Calculated properties

monoclinic ZrO2 (P21/c), C on O's site next to a vacancy of O, charge -1, spin 1/2, on the O site with 4 Zr at a mean 2.21 Å and the O site with 3 Zr at a mean 2.09 Å, about C1 symmetry, nucleus: O with 3 Zr at 2.04 to 2.16 Å, 3.79 Å from the atom with the most spin | HSE06 hybrid DFT | isotropic ¹⁷O hyperfine constant A_iso: -5.73 MHz | ¹⁷O anisotropic HFCC A_aniso (A∥ = A_iso + 2A_aniso): -1.58 MHz | eQV_zz/h at the ¹⁷O nucleus: 0.95 MHz | η_EFG: 0.50 | integrated spin magnetization in the atom's Voronoi volume: 0.031 electrons | s contribution to the site's PAW-sphere spin magnetisation: 0.001 electrons
aqueous cleavage of the Si-O bond of Si(CH3)(OH)2-OSiH3 (a cluster model of a low-k organosilicate) by NH2OH (by its O), 3 further explicit waters, etchant at 1 mol/L, associative path | LC-ωPBE-D3(BJ)/SMD//B3LYP-D4 (remark: this method missed its lab check) | activation free energy at 25 °C (largest rise from the reactants or any earlier minimum): 100.3 kJ/mol | log₁₀(k_TST/s⁻¹) per bond (25 °C, [etchant] = 1 M): -4.8
Mo (Im-3m), freestanding 0.67 nm thick membrane with (110) surface orientation, made, 3 atomic layers | PBEsol + non-self-consistent spin-orbit coupling on rescaled r2SCAN geometries | electronic density of states at the Fermi energy, N(EF): 0.908 states/(eV atom)
Cu (Fm-3m), Rh-O pair (Rh on Cu's site and interstitial O), 108-site supercell, 3.06 Å apart, sharing 3 host neighbours, O beside 6 Cu | r2SCAN meta-GGA | minimum O-Cu distance: 1.96 Å
gaseous RhF2⁺, triplet, cation of: rhodium difluoride | B2GP-PLYP-D3(BJ)//ωB97X-D3(BJ) (remark: the singlet is spin-contaminated, so the true gap is probably about twice this) | E(singlet) − E(triplet): 0.42 eV
methylated amorphous SiO2 with 2.8 Si-CH3/nm² and 1.4 OH/nm² (model of SiOCH), reaction OH* + phenol → OPh* + H2O, 1.45 nm² cell | r2SCAN+rVV10 (remark: one patch of a glass that a learned potential made; the slab may have a lower form) | dTS(H–O) of the bond formed in the reaction: 1.36 Å | dTS(Si–O) of the bond formed in the reaction: 1.84 Å | dTS(O–H) of the bond cleaved in the reaction: 1.10 Å | dTS(Si–O) of the bond cleaved in the reaction: 1.84 Å | lower bound on the imaginary frequency along the reaction coordinate at the transition state: 570 cm⁻¹
reaction Ti(N(CH3)2)2(NH2)(Cp)* → Ti(N(CH3)2)2Cp(NH)* + H* on N/Ti-terminated TiN(100) | r2SCAN+rVV10//rev-vdW-DF2 (remark: this method puts whole depositions too far uphill) | ΔE of reaction with adsorbates at infinite separation: 0.27 eV
cubic diamond (C), substitutional Sn impurity, charge 0, atom: C with 4 C at 1.54 to 1.57 Å, 3.0 Å from the defect | HSE06 ΔSCF on r2SCAN geometries (remark: such values missed their lab check) | C 1s BE shift vs. pristine crystal: 0.12 eV
free-standing HfO2 slab (parent phase: polar orthorhombic Pca21, orientation: (001), cation layers: 6), polar axis c, with 1 H2O taken up on each face per 26 Å² cell, faces named by its polarization as cut | LDA on r2SCAN+rVV10 geometries (remark: not checked against measurements; the film left that phase as it relaxed, and what it became depends on the search; sensitive to the arrangement of H) | E_vac(P+ face) − E_vac(P− face): 0.00 eV
MoO2Br2 + CO → MoOBr2 + CO2 (O transfer, gas phase) | transition-state theory with Eckart tunneling on PW6B95-D3(BJ)//ωB97X-D3(BJ) (remark: the same calculation in ωB97M-V missed its lab check on rates; needs a change of spin, so may be far slower) | log10 k (k in cm³ molecule⁻¹ s⁻¹, 100 °C, singlet path, high-pressure limit): -29.9 | log10 k (k in cm³ molecule⁻¹ s⁻¹, 200 °C, singlet path, high-pressure limit): -26.5 | log10 k (k in cm³ molecule⁻¹ s⁻¹, 300 °C, singlet path, high-pressure limit): -24.2 | log10 k (k in cm³ molecule⁻¹ s⁻¹, 400 °C, singlet path, high-pressure limit): -22.6
amorphous oxide of In and Ga in the atomic ratio 1:1, In atom (bonded to 6 O; 3.98 Å from the defect) at an O vacancy (charge +2; the missing O was bonded to 2 In and 1 Ga; nearest metals In at 2.1 Å, Ga at 2.5 Å, In at 2.6 Å, In at 3.2 Å and In at 3.3 Å) | r2SCAN meta-GGA (remark: such values missed their lab check, which had only other elements; a learned potential made the glass; includes a lasting rearrangement of the glass) | ¹¹⁵In quadrupolar coupling constant C_Q: 110 MHz | quadrupolar asymmetry: 0.87
gaseous CoS, name: cobalt monosulfide | ωB97M-V//ωB97X-D3(BJ) (remark: the doublet is spin-contaminated, so the true gap may differ much) | Eel(doublet) − Eel(quartet): 0.44 eV